DFT results

## Ga$_{2}$O$_{3}$ (No. 148), (11$\bar{2}$0)-oriented surface, thickness t = 7.6 Å
HSE06@PBE results
calculated VBM–CBM gap: 3.58 eV
experiment: bulk Ga2O3 (C2/m): band gap = 4.8 eV (approximate)

## In4GaSb5 (Cm)
DFT (PBE) results
calculated VBM–CBM gap: 0.00 eV
experiment: Ga0.2In0.8Sb (alloy, F-43m): band gap = 0.23 eV (polycrystal, 300 K, electrical and optical)

## Hf3ZrN4 (Imm2), (100) surface, 7.9 Å film
r2SCAN+rVV10 results
calculated VBM–CBM gap: 0.00 eV

## Cd6S4TeSe (Cm)
DFT (PBEsol) results
cell volume per atom: 21.5 Å³ per atom

## CeAs (No. 225), neutral Ce vacancy, supercell of 32 atoms
HSEsol results
maximum atom-resolved spin moment: 0.970 μB

## Al$_{5}$PAs$_{4}$ (No. 119), (100)-oriented surface, thickness t = 8.0 Å
MS2 results
remark: doubtful: it includes the strain energy of another functional's geometry
surface energy: 0.92 J m-2

## β′-AgZn (Pm-3m)
DFT (LDA) results
density of states within about 0.4 eV of the Fermi energy: 0.237 states/eV per atom

## FeCoO$_{4}$, freestanding sheet
DFT (LDA) results
vacuum work function: 7.70 eV

## Ga$_{3}$PAs$_{2}$ (No. 44), (010)-oriented surface, thickness t = 12.0 Å
hybrid DFT (HSE06) results
calculated direct gap E$_{g}$,dir: 1.980 eV

## diamond-cubic Ge (Fd-3m), (110) surface, 10.2 Å film, hydrogen-capped
PET-MAD-S 1.6 (machine-learned potential) results
surface energy referenced to the bulk and molecular H$_{2}$: 0.442 J m-2

## SnBiSbTe$_{4}$, freestanding sheet
PBE+D3 results
remark: doubtful
conduction band minimum below the vacuum level: 4.17 eV

## ThFePb (P-62m)
SevenNet-0 (machine-learned potential) results
cell volume per atom: 22.3 Å³ per atom

## Ag3Cu5O4 (Cm), Pb substituting for Cu (site 1 of 4), 20% Pb
DFT (PBEsol) results
unit cell dimension c: 10.16 Å
⟨d⟩ from the doped site to its 2 NNs: 2.443 Å
volume change per atom: 7.309 %

## Ba$_{4}$HfTiZr$_{2}$O$_{12}$ (No. 139)
hybrid DFT (HSE06) results
remark: doubtful: it includes the strain energy of another functional's geometry
energy of mixing ΔE$_{mix}$ (reference states: Ba$_{2}$HfZrO$_{6}$ and Ba$_{2}$TiZrO$_{6}$, both in space group P4/mmm): -0.287 meV/atom

## Cd$_{4}$SSe$_{3}$ (No. 8)
PBEsol0 results
calculated widest DOS gap near the Fermi level E$_{F}$: 2.208 eV
calculated energy separation between the highest filled and lowest empty states: 2.208 eV

## MoSeTe, freestanding sheet
DFT (PBEsol) results
remark: doubtful
conduction band minimum below the vacuum level: 4.81 eV

## diamond (C), (110)-oriented surface, 3.8 Å film with H-terminated surfaces
r2SCAN+D3(BJ)-ATM results
calculated direct gap E$_{g}$,dir: 3.196 eV
experiment: bulk C (diamond, Fd-3m): smallest direct gap = 7.3 eV (Γ25'v to Γ15c)

## BiSbSeTe2 (Pm), sheet, 2 layers
DFT (LDA) results
remark: doubtful
conduction band minimum below the vacuum level: 4.72 eV

## WCrO$_{4}$ (No. 113), neutral Li interstitial, supercell of 24 atoms
DFT (PBEsol) results
maximum displacement of a host atom from its unrelaxed position: 0.151 Å

## HfZrGeSiO$_{8}$ (No. 82)
DFT (PBE) results
remark: doubtful
directionally averaged hole effective mass (harmonic mean): 1.545 m₀

## LaNi$_{2}$Pt$_{3}$ (No. 65)
optB88-vdW results
magnetic moment per atom: 0.10 μB per atom

## orthorhombic OsB$_{2}$, (100)-oriented surface, thickness t = 7.2 Å
DFT (PBE) results
surface energy: 2.53 J m-2

## GaAl$_{2}$P$_{2}$N (No. 44), (100)-oriented surface, thickness t = 7.2 Å
AM05 results
conduction band minimum below the vacuum level: 4.39 eV

## HfSTe (No. 156), freestanding sheet, layer count 2
PBE+D3(BJ) results
cleavage energy: 0.45 J m-2

## SnGe$_{5}$Si$_{2}$ (No. 156), Ga atom occupying a Sn lattice site, substituted fraction x = 1/4
DFT (PBE) results
density of states within about 0.4 eV of the Fermi energy: 0.095 states/eV per atom

## HfZr$_{3}$ (No. 187), (11$\bar{2}$0)-oriented surface, thickness t = 4.8 Å
DFT (r2SCAN) results
density of states within about 0.2 eV of the Fermi energy: 1.356 states/eV per atom

## B2 RuAl, (110)-oriented surface, thickness t = 4.2 Å
PET-OMat-S (machine-learned potential) results
surface energy: 2.23 J m-2

## CdI2-type MgI$_{2}$ (No. 164)
r2SCANh results
calculated widest DOS gap near the Fermi level E$_{F}$: 4.787 eV
calculated energy separation between the highest filled and lowest empty states: 4.787 eV

## Pt2Cu2TeS3 (I4/mmm)
DFT (r2SCAN) results
cell volume per atom: 16.7 Å³ per atom

## PbGeCSi (No. 160)
SCAN results
remark: doubtful: it includes the strain energy of another functional's geometry
E$_{form}$: 0.57 eV atom⁻¹

## Ti$_{3}$SiO$_{8}$ (No. 115)
DFT (LDA) results
calculated VBM–CBM gap: 3.37 eV

## InGaBi$_{2}$ (No. 156), (11$\bar{2}$0)-oriented surface, thickness t = 6.9 Å
DFT (PBEsol) results
valence band maximum below the vacuum level: 4.48 eV